Compound; Symmetry; Method; Remark; Result
Tl4Cr2F2I3Cl3; C2; HSE; -; "mh* (harmonic average over directions) 0.464 mₑ; largest single-site spin moment (m_max) 3.341 μB"
Rb₂GeClBr₃; #71; vdW-DF2; -; "mh* (harmonic average over directions) 0.285 mₑ; shear modulus (VRH average) 7.24 GPa; E_VRH 19.15 GPa; Poisson's ratio (Voigt–Reuss–Hill average) 0.324; longitudinal wave velocity of the polycrystalline aggregate 2.916 km s⁻¹; S-wave velocity of the polycrystalline material 1.489 km s⁻¹"
Hf2Ti4SiGeO16; Immm; r²SCAN; -; "mh* (harmonic average over directions) 2.050 mₑ; median optical transition energy 7.074 eV; HfTi₂GeO₈–HfTi₂SiO₈ mixing energy (Cmmm endmembers as reference) 2.089 meV atom⁻¹"
Rb2Li2PbO4; C2/m; LDA; -; mh* (harmonic average over directions) 2.042 mₑ
TaPtIn; #216; r²SCAN+SOC; doubtful; mh* (harmonic average over directions) 1.405 mₑ
ZnHfO₃; #148; HSEsol; doubtful; mh* (harmonic average over directions) 1.473 mₑ
HgZn₂Se₃; #9; r²SCAN+rVV10; -; mh* (harmonic average over directions) 0.180 mₑ
Ba₂TlPCl₂; #187; LDA; doubtful; mh* (harmonic average over directions) 1.077 mₑ
FrCs₂NbO₄; #121; GGA-PBEsol; doubtful; mh* (harmonic average over directions) 3.644 mₑ
Be₂Zn₂Te₃S; #8; GGA-PBEsol; -; "mh* (harmonic average over directions) 0.265 mₑ; shear modulus (VRH average) 30.73 GPa; E_VRH 78.53 GPa; highest Γ-point phonon frequency of the simulation cell 483.0 cm⁻¹; BeZnTe₂–BeZnS₂ mixing energy (R3m endmembers as reference) 79.10 meV atom⁻¹; Poisson's ratio (Voigt–Reuss–Hill average) 0.278"